DFT results

Sr4Sb2Se in Pbam
functional: HSE06 with spin-orbit coupling where it matters, averaged at 300 K, over all directions
direction-averaged hole mass from HSE06: 0.65 m0

Li2ZnGeS4 in I-4, temperature: 300
functional: r²SCAN
lattice thermal conductivity along the most conductive direction at 300 K (BTE, r2SCAN): 12.78 W/m·K
Tr(κ_L)/3 of the isotopically pure material at 300 K (BTE, r2SCAN functional): 10.64 W/m·K
Γ_4ph/Γ_total of heat-carrying phonons at 300 K (r2SCAN, BTE): 10.2 %
Λ_50 at 300 K (phonon BTE, r2SCAN): 106.3 nm
a-axis lattice thermal conductivity at 300 K (r2SCAN, phonon BTE): 8.96 W/m·K
b-axis lattice thermal conductivity at 300 K from the Boltzmann transport equation with r2SCAN: 8.96 W/m·K

Mg8Ti4C2O9N in P-3m1
functional: r²SCAN, from the optical spectrum
plasma frequency of the Drude term: 2.97 eV

InGaSe3 in Cc, wavelength: 470, thickness: 400, diameter: 20, bias: 0.8, gap: HSE06, bands: semilocal
functional: a photodiode's simulation (drift-diffusion, with HSE06's gap and AMSET on r²SCAN's bands)
photodetector bandwidth: 18.07 GHz
QE at 470 nm: 94 %
η × f_3dB: 17.06 GHz
J_sat: 4155.0 A/cm²

Nb2VO3 in P4/mmm
functional: r²SCAN+U
net magnetic moment μ: 0.0 μ_B/atom

TaV3O10 in P4/n
functional: r²SCAN
electronic contribution to the dielectric constant: 5.51

Sc6SiN4 in I4/mmm
functional: GGA-PBEsol
incompressibility: 154 GPa

B1 YbTe
functional: HSE
theoretical minimum direct energy gap: 1.40 eV